MoRuGe (No. 187), (11-20) surface plane, 10.5 Å thick by hybrid DFT (HSE06) => workfunction 4.6 eV
Co2NiCu (No. 160), (11-20) surface plane, 4.9 Å thick by hybrid DFT (HSE06) => workfunction 4.2 eV
Li2NiO2, (0001)-oriented film, around 10 angstroms thick, outermost lithium swapped out for silver by AM05 => workfunction 4.6 eV
BiSb3S3Te3, Ge incorporated on the Bi sublattice in a sheet, site fraction 1/4 by hybrid DFT (HSE06) (remark: doubtful: a missing or small moment may come from starting with too little spin, or none) => workfunction 5.3 eV
CoPtNiSi3 (No. 160), (11-20) surface plane, 5.6 Å thick by DFT (r2SCAN) (remark: doubtful: the cells may differ in a second way, such as a distortion that only some of them made, so their differences needn't come from the stated change) => workfunction 5.0 eV
V8W (No. 139), (101) surface plane, 8.5 Å thick by DFT (r2SCAN) => workfunction 3.9 eV
TaNb2W8 (No. 12), (001) surface plane, 13.7 Å thick by N12 => workfunction 3.6 eV
Nb4ZnSnC2 (No. 187), (11-20) surface plane, 6.3 Å thick by r2SCAN+D3(BJ) => workfunction 3.7 eV
PtAg (No. 166), (10-11) surface plane, 9.6 Å thick by r2SCAN+rVV10 => workfunction 4.8 eV
RuB (No. 194), (10-10) surface plane, 4.9 Å thick by HSE12s => workfunction 5.3 eV
HfZrTaSe6, atomically thin sheet by DFT-PBEsol => workfunction 5.1 eV
V3B3C (No. 63), (001) surface plane, 7.4 Å thick by DFT (r2SCAN) => workfunction 4.5 eV
Ni3GaTe2 (P63/mmc), sheet, 1 layer by r2SCAN+D3(BJ) => workfunction 4.3 eV
NiCu2Al2, (0001)-oriented film, ~10 Å thick, indexed on the ordered crystal's axes, outermost Al replaced by Mg by DFT-PBEsol => workfunction 4.2 eV
L21 Rh2CuSn, (110) surface plane, 4.3 Å thick by r2SCAN+SOC => workfunction 4.8 eV
CuPtSb (No. 216), (110) surface plane, 8.6 Å thick by hybrid DFT (HSE06) => workfunction 4.9 eV